Calculated properties

Task: estimate the r2SCAN result for monoclinic LaTaO4 (space group P21/c).
Answer: bulk modulus B 140 GPa

Q: What does r2SCAN+rVV10 give for Bi$_2$Cs$_2$S$_6$U (space group C2/m, No. 12)?
A: The bulk modulus B is 35 GPa.

Task: estimate the r2SCAN result for AuMgZn (space group Cmcm, No. 63).
Answer: bulk modulus B 85 GPa

Q: What does r2SCAN give for Cu$_9$La$_2$Mn$_3$P$_7$ (space group P$\bar{6}$, No. 174)?
A: The bulk modulus B is 113 GPa.

Task: estimate the r2SCAN+U result for FeGeIrO$_6$ (space group P$\bar{3}$1c, No. 163).
Answer: bulk modulus B 201 GPa

Task: estimate the r2SCAN result for CaS$_2$Y (space group P4/mmm, No. 123).
Answer: bulk modulus B 81 GPa

Task: estimate the r2SCAN result for B$_4$TiW (space group Immm, No. 71).
Answer: bulk modulus B 306 GPa

Q: What does r2SCAN give for CKN$_7$ (space group P2$_1$/c, No. 14)?
A: The bulk modulus B is 15 GPa.

Q: What does r2SCAN give for Cu$_2$HfZn$_4$ (space group I4/mmm, No. 139)?
A: The bulk modulus B is 128 GPa.

Q: What does r2SCAN give for Pd$_5$SnZr (space group P4/mmm, No. 123)?
A: The bulk modulus B is 154 GPa.

Q: What does r2SCAN+rVV10 give for In$_2$(C$_2$O$_4$)(SeO$_3$)$_2$·4H$_2$O (space group P$\bar{1}$, No. 2)?
A: The bulk modulus B is 28 GPa.

Q: What does r2SCAN give for BPt$_3$ (space group P222$_1$, No. 17)?
A: The bulk modulus B is 249 GPa.

Q: What does r2SCAN+U give for BaNi$_3$O$_{14}$P$_4$ (space group P2$_1$/c, No. 14)?
A: The bulk modulus B is 98 GPa.

Task: estimate the r2SCAN result for CaScCu2 (space group P4/mmm).
Answer: bulk modulus B 59 GPa

Q: What does r2SCAN+rVV10 give for C$_{11}$H$_{18}$N$_2$Sn (space group P$\bar{1}$, No. 2)?
A: The bulk modulus B is 12 GPa.

Task: estimate the r2SCAN result for AgAu$_2$Pd (space group P4/mmm, No. 123).
Answer: bulk modulus B 147 GPa

Task: estimate the r2SCAN+rVV10 result for Ca$_3$ScTe$_4$ (space group Cmmm, No. 65).
Answer: bulk modulus B 46 GPa

Q: What does r2SCAN give for V2Mn12P7 (space group P-6)?
A: The bulk modulus B is 132 GPa.

Q: What does r2SCAN give for Nb$_3$TaTi$_2$ (space group P$\bar{1}$, No. 2)?
A: The bulk modulus B is 155 GPa.

Task: estimate the r2SCAN result for La2TiCuAs2O2 (space group P-4m2).
Answer: bulk modulus B 85 GPa

Task: estimate the r2SCAN+U result for GeMnO$_6$Ti (space group P4$_2$nm, No. 102).
Answer: bulk modulus B 241 GPa

Task: estimate the r2SCAN+U+rVV10 result for AuF$_6$Ti (space group P$\bar{1}$, No. 2).
Answer: bulk modulus B 31 GPa

Task: estimate the r2SCAN result for AsRh$_6$Sn$_3$Sr (space group P$\bar{6}$m2, No. 187).
Answer: bulk modulus B 155 GPa

Q: What does r2SCAN give for Sc6RuGa2 (space group P-62m)?
A: The bulk modulus B is 80 GPa.